Computed values

With r2SCAN meta-GGA, we obtain for ScB4 [P4/mbm, No. 127] (remark: metallic, and in good metals electrons carry most of the heat) a κel at room temperature from the Wiedemann–Franz relation of 21 W m⁻¹ K⁻¹, a B/G ratio of 1.74, a speed of sound (longitudinal) of 10.2 km/s, a vt of 5.81 km/s, an average speed of sound of 6.46 km/s, a ΘD of 911 K and a lower limit of lattice thermal conductivity of 2.7 W m⁻¹ K⁻¹.

With r2SCAN+U, we obtain for MgFeTi(PO4)3 [R3c, No. 161] a mean atomic volume of 12 Å³/atom.

Calculations on Cu2Fe3Nb(PO4)6 [P1, No. 1] with r2SCAN+U yield a C11 of 167 GPa, a C12 of 114 GPa, a C13 of 81.0 GPa, a C22 of 202 GPa, a C23 of 92.1 GPa and a C33 of 182 GPa.

Calculations on LaMg7 [P-6m2, No. 187] with r2SCAN meta-GGA yield a hyperbolic bandwidth of 0.00 eV and an interband ε2 averaged over 800–2500 nm of 60.

Calculations on TlBaO2Br [Cmcm, No. 63] with r2SCAN meta-GGA yield an electron effective mass m* of 0.58 m_e.

With r2SCAN meta-GGA, we obtain for Zr3IrAu2Al3 [P-62m] an avg. Bader vol. (Zr) of 14.3 Å3, an avg. Bader vol. (Ir) of 34.6 Å3, an avg. Bader vol. (Au) of 30.6 Å3 and an avg. Bader vol. (Al) of 8.2 Å3.

With r2SCAN+U+rVV10 shifted to the HSE06 gap, we obtain for C7H10CoN2O11 [P-1, No. 2] a theoretical energy difference ΔE (absorption onset minus band gap) of 0.01 eV, an energy at which direct absorption first reaches 10 per micrometre of 2.54 eV, an α at 589 nm (direct transitions only) of 0.00 per μm and an ideal solar cell efficiency for a 0.5 μm thick absorber with direct absorption only of 12.8 %.

With r2SCAN+rVV10 shifted to the HSE06 gap, we obtain for LaGd3O4Br4 [Amm2, No. 38] a refractive index n (λ → ∞) of 2.01, an ε∞ of 4.04, an optical constant n at 589 nm of 2.05, a zero-frequency electronic birefringence Δn(0) of 0.071, a 589 nm birefringence of 0.074 and an Abbe number (νd) of 40.